Calculated properties

Q: What does r2SCAN give for Cd_Hf in monoclinic hafnium oxide [#14] (charge 0, atom: O with 1 O at 1.49 Å and 3 Hf at 2.21 to 2.27 Å, 4.5 Å from the defect)?
A: The QTAIM atomic charge of O in the ground state is -0.74 e and the Δq_Bader(O) relative to the pristine bulk is 0.55 e.

Q: What does HISS give for Cl on O's site in amorphous In-Zn oxide (In:Zn = 2:1) (at an O site originally bonded to In at 2.05 Å, In at 2.10 Å, In at 2.20 Å, In at 2.34 Å) (remark: a learned potential made the glass; not checked against measurements; one site in one model)?
A: The Fermi level, counted upwards from the conduction band minimum, at which the ion takes two electrons and parts into a neutral O vacancy and a distant ion (charge +1) is 0.61 eV.

Task: estimate the r2SCAN result for Bi_As in ZB indium arsenide (charge state q = 0) (remark: the host's gap nearly or wholly closes in this functional).
Answer: k_stretch(Bi–In) for the 4 nearest In atoms 5.5 eV/Å²

Q: What does HSE06 + one-dimensional multiphonon theory give for the Y_Al-V_O associate in alpha-alumina (spin state with total moment 1 μB for defect charge +1 and 0 μB for defect charge 0) (remark: other routes probably dominate; such values missed their lab check badly, and real capture can be far faster)?
A: The electron capture cross section by direct multiphonon emission at 300 K for the defect in charge state +1 is 1.3e-20 cm², the electron capture cross section by direct multiphonon emission at 150 K for the defect in charge state +1 is 8.1e-21 cm², the electron capture cross section by direct multiphonon emission at 450 K for the defect in charge state +1 is 4.9e-20 cm², the direct multiphonon rate coefficient for electron capture at T = 300 K into the defect with initial charge q = +1 is 2.4e-13 cm³/s and the local Arrhenius activation energy of the electron-capture cross-section σ_n at about 300 K, trap charge +1 before capture is 0.06 eV.

Q: What does PBEsol at r²SCAN's lattice give for the C_Si-H_i associate in 3C-silicon carbide (3C polytype, charge +1, C3v symmetry, local vibrational mode: the 3rd highest of 4, mostly of atoms other than the defect's H and C, in a phonon gap) (remark: its lab check passed, but had no case like this)?
A: The harmonic mode frequency ω (90-site supercell, Brillouin zone sampled at one point) is 657 1/cm.

Q: What does HSE06 ΔSCF on r²SCAN+rVV10 geometries give for an N atom (bonded to 2 C and Zr; one of 3 alike) of intact adsorbed Zr(NMe2)4 on SiO2(101) (α-cristobalite, 4.9 F nm⁻²) (adsorption density 0.61 nm⁻²) (remark: not checked against measurements; at best metastable, as a reacted form is lower)?
A: The N 1s CLS (reference: N coordinated to 2 C and 1 Zr in a free Zr(NMe2)4 molecule) is 0.70 eV.

Q: What does r2SCAN give for an O atom (bonded to 1 In, 1 Ga and 2 Zn; 3.70 Å from the defect) at interstitial H (charge +1; as a hydroxyl; nearest metals Zn at 2.5 Å, In at 2.7 Å, Zn at 2.7 Å, In at 2.8 Å and In at 3.5 Å) in In-Ga-Zn oxide (amorphous, 2:1:2 metal atomic ratio) (remark: such values missed their lab check; a learned potential made the glass; includes a lasting rearrangement of the glass)?
A: The oxygen-17 quadrupolar coupling C_Q is -2.11 MHz and the quadrupole asymmetry parameter η is 0.68.

Q: What does HISS give for substitutional gallium (Ga_Hf) near the interface in an amorphous HfO2-on-InGaZn4O7 stack, both layers amorphous (z = 0.4 Å into a-HfO2 (z = 0 at interface 2), bonding neighbors: 7 O) (remark: one site in one model; a metastable level in HSE06; involves a charge at which the stack's own anions bond to each other; the same calculation in HSE06 missed its lab check)?
A: The defect level (+1/0) above E_V of a-InGaZn4O7 is 2.50 eV.

Task: estimate the LAK on r²SCAN geometries result for an O atom (bonded to 2 In and 1 Ga; to 3 In and 1 Ga without the defect; 2.65 Å from the defect) at an O vacancy holding one H (charge -1; as H on metal; the missing O was bonded to 1 In and 2 Ga; nearest metals In at 1.7 Å, Ga at 1.9 Å, Ga at 2.4 Å, In at 3.2 Å and Ga at 3.4 Å) in amorphous oxide of In and Ga in the atomic ratio 2:1 (remark: such values missed their lab check; a learned potential made the glass; it may ionize in a larger cell; metals trap two of the electrons, and in HSE06 such forms are almost never as stable as charge +1).
Answer: oxygen-17 quadrupolar coupling C_Q 4.78 MHz

Q: What does CCSD(T)//ωB97X-D3(BJ) give for dissociative electron attachment to gas-phase NbF2Cl3 yielding Cl⁻ and NbF2Cl2 (remark: not checked against measurements; some of this molecule's thresholds have a large triples correction)?
A: The thermodynamic threshold energy at 0 K is -0.28 eV.

Task: estimate the r2SCAN result for an O atom (bonded to 2 W at 2.19 to 2.20 Å and 2 Hf at 2.23 to 2.25 Å; 2.6 Å from the defect's centre; 1.6 Å into the orthorhombic Hf0.5Zr0.5O2 from the electrode's outer plane that the polarization points away from) at an O vacancy (1.4 Å outside the electrode's outer plane that the polarization points away from) in a stack of W(001)/orthorhombic Hf0.5Zr0.5O2/W(001) stack with 6.0 extra O atoms per nm² (remark: one small model of the interface; the stack has a lower, rebuilt form; atoms move off their sites; the defect has rebonded away from its first site).
Answer: oxygen net charge from Bader partitioning of the ground-state density -1.30 e and electron accumulation on the atom upon its core ionization, counted over bands within approx. 1 eV of the Fermi level -0.02

Task: estimate the TASK result for a near-interfacial Al atom occupying one Si site in a stack of SiO2 on the polar planes of 4H-SiC (distance from interface 1 0.6 Å, within 4H-SiC, (0001) Si-face in contact with SiO2) (remark: one site in one model; shallow levels aren't counted).
Answer: favored charge state with the Fermi energy at the 4H-SiC VBM 0.00 e and stable charge q for a Fermi energy at the 4H-SiC conduction-band edge -1 e

Q: What does a collision-limit estimate on ωB97M-V//PBE0-D3(BJ) give for the gas-phase reaction Ta(SiH3)Cl4 → TaCl4 + SiH3 (remark: not checked against measurements)?
A: The log10 of the upper limit to the high-pressure-limit rate constant (s⁻¹) at 200 °C is -1.7 and the log10 of the upper limit to the high-pressure-limit rate constant (s⁻¹) at 300 °C is 1.7.

Q: What does PBEsol on r²SCAN+rVV10 geometries give for a shorted capacitor of polar (Pca21) Hf0.5Zr0.5O2 (001) on Ti-ended TiN(111) and under Au(111) (8 cation planes thick, ordered alloy, rock-salt TiN and fcc Au strained to fit the film, abrupt single-domain model, polarization counted from cubic fluorite, polarized away from the top interface) (remark: not checked against measurements; the film became distorted at an interface)?
A: The out-of-plane electric field in the film (negative when opposite to the polarization) is -10.6 MV/cm.

Q: What does RPBE give for ZnS (zinc sulfide) [#186] (hexagonal wurtzite, shear plane (0001), shear direction [1-100], cell otherwise free to deform) (remark: not checked against measurements)?
A: The engineering shear strain γ at the ideal shear strength is 29.9 %.

Task: estimate the RPBE//rev-vdW-DF2 result for SiH4(ads) → SiH3(ads) + H(ads) on Mo(321) at a Si precoverage of 5.4 nm⁻² (supercell area of 1.11 nm²) (remark: an adsorbed state may be short-lived; it may split as it lands).
Answer: forward barrier E_a,fwd, referenced to the adsorbed reactant 0.01 eV